Compound & System & Theory & Remark & Passivation reaction energy (negative if exothermic) exchanging atoms with black P and Ge (Fermi level at mid-gap of Si0.25Ge0.75) [eV] \\
\hline
a Ge dangling bond (backed by two Si and one Ge) with P in place of the Ge near the interface of SiO2 on relaxed Si0.25Ge0.75(001) & 1.4 Å into the Si0.25Ge0.75 from interface 1 & HSE06 hybrid DFT & one site in one model; not checked against measurements & -1.06 \\